## ordered WSe1.5Te0.5 (space group Pm, No. 6)
DFT-LDA results
calculated band gap: 0.00 eV